First-principles data

O vacancy with added NH near the interface of amorphous SiO₂ on amorphous InGaZnO₄, d_int = 3.3 Å (in a-InGaZnO₄, from interface #1) by r2SCAN (remark: one site in one model; shallow levels aren't counted; the passivant doesn't stay bonded at the defect; includes a wider rearrangement of the stack) -> stable defect charge at EF − EV = 0, with EV that of a-InGaZnO₄ 4 e, defect charge state with the Fermi level at the conduction band edge of amorphous InGaZnO₄ 0.00 e
wurtzite GaN with Be on 8.33% of the cation sites and O on 8.33% of the anion sites, stress-free, one quasi-random Ga44Be4N44O4 cell by LDA (remark: not checked against measurements) -> basal-plane static dielectric constant at fixed strain 10.13, low-frequency dielectric constant for E ∥ c, clamped cell 11.06
hydrogenated a-SiC containing 42 atom % H (Si₄₀C₄₄H₆₀ supercell), one NH3 molecule, at one cell's bottleneck, in a ring of 9 Si and 9 C atoms, centred 1.17 Å from the nearest atom of the undisturbed glass, closest contact H to H 1.51 Å, at the transition state by r²SCAN+rVV10 (remark: the glass is a bond-switching model; a lower path may be missing) -> molecular Bader charge 0.01 e, maximum intramolecular bond distance 1.019 Å, Δr_max of the host atoms 1.20 Å, strain energy E_strain of the host glass 1.49 eV
amorphous InGaZnO4 of low density (5.24 g/cm³), In atom (bonded to 5 O; to 6 O without the defect; 2.49 Å from the defect) at an O vacancy (charge 0; the missing O was bonded to 2 In, 1 Ga and 1 Zn; nearest metals Ga at 1.6 Å, Zn at 1.7 Å, In at 2.5 Å, In at 3.2 Å and Ga at 3.8 Å) by HSE06 on r²SCAN geometries (remark: such values missed their lab check, which had only other elements; a learned potential made the glass) -> C_Q(¹¹⁵In) -267 MHz
monoclinic ZrO₂, Li substitutional on Zr by DD-RSH-CAM -> trap level Et − Ev (0/+1) 2.25 eV, trap depth Ec − Et (0/+1) 4.04 eV, trap level Et − Ev (−3/0) 2.38 eV, trap depth Ec − Et (−3/0) 3.91 eV
gaseous GaH3⁺, doublet, in loosely held pieces, cation of: gallium trihydride by ωB97X-D3(BJ) -> energy of zero-point vibrations 0.403 eV
interstitial H in amorphous In-Ga-Zn oxide (In:Ga:Zn = 3:1:2) by HSE06 (relaxed in HSE06) (remark: a learned potential made the glass; not checked against measurements; the RPA puts such levels lower in energy) -> SD over sites of the (+1/-1) CTL (hydridic H only at q = -1) 0.20 eV
CCHCHCHCCHCHC(ads) → CHCHCHC(ads) + CCHCHC(ads) on O-covered Rh(111), initial O coverage 6.0 atoms nm⁻², supercell area of 1.01 nm² by rev-vdW-DF2 (remark: the layer rearranges into a higher form than its reference, and a lower one may exist) -> C···C distance in the TS, breaking bond 2.08 Å, ν‡ (magnitude of the imaginary frequency, fixed slab) 248 cm⁻¹, net charge on the adsorbate at the saddle point (Bader partitioning) -0.65 e
fluorine-terminated m-ZrO₂(-111) with a F surface density of 18.0 nm⁻², reaction ZrBr4* → Zr vacancy + ZrBr4(g) at a top Zr atom (originally bonded to already come out onto the surface, 6.4 Å from its site, and has 6 F), 1.33 nm² supercell with the surface rebuilt by rev-vdW-DF2//r²SCAN+rVV10 (remark: not checked against measurements; a state may be metastable; includes a rearrangement of the surface; the surface has many rebuilt forms, and lower ones may exist; the surface is metastable, as it has a lower form) -> desorption energy of the etching product 1.65 eV
gaseous CrO, name: chromium monoxide by CCSD(T)//ωB97X-D3(BJ) (remark: spin-contaminated) -> IP_ad 8.12 eV
amorphous oxide of In and Zn in the atomic ratio 1:3, Zn atom (bonded to 4 O; 3.99 Å from the defect) at an O vacancy (charge +2; the missing O was bonded to 1 In and 3 Zn; nearest metals Zn at 2.0 Å, Zn at 2.3 Å, In at 2.6 Å, Zn at 2.7 Å and Zn at 3.3 Å) by LAK on r²SCAN geometries (remark: such values missed their lab check; a learned potential made the glass) -> nuclear quadrupole coupling constant C_Q of ⁶⁷Zn 21.3 MHz
transition state in the aqueous cleavage of the Ge-Si bond of GeH2(SiH3)-SiH3 (a cluster model of SiGe) by two HF, 3 further explicit waters, etchant at 1 mol/L, its parts already together, direct path with no adduct; at this point: Ge-F forms, Ge-Si breaks and 4 H transfers by ωB97M-V/SMD//B3LYP-D4 -> Wiberg bond index (WBI) for the Ge-Si bond to the departing group 0.23, partial charge on the central Ge from IAO population analysis 0.57 e, IAO-derived partial atomic charge on the Si being displaced 0.03 e, bond order (Wiberg) of the nascent Ge–F bond 0.43